Computed values

HISS run on TiPtSi (#186) (remark: doubtful: it includes the strain energy of another functional's geometry) finished: energy relative to the F-43m phase = 69.34 meV per atom
vdW-DF3-opt1 run on CuInSn (R-3m) (remark: doubtful: it includes the strain energy of another functional's geometry) finished: energy relative to the F-43m phase = 0.44 meV per atom
HSE06 hybrid DFT run on TiAuAl (#187) (remark: doubtful: it includes the strain energy of another functional's geometry) finished: energy relative to the F-43m phase = -15.00 meV per atom
r²SCAN+SOC run on HfPtGe (Pnma) (remark: doubtful: it includes the strain energy of another functional's geometry) finished: energy relative to the F-43m phase = 126.4 meV per atom
HSE06 hybrid DFT run on ZrPtGe (#187) (remark: doubtful: it includes the strain energy of another functional's geometry) finished: energy relative to the F-43m phase = 121.0 meV per atom
WC run on HfAuAl (#194) (remark: doubtful: it includes the strain energy of another functional's geometry) finished: energy relative to the F-43m phase = -19.26 meV per atom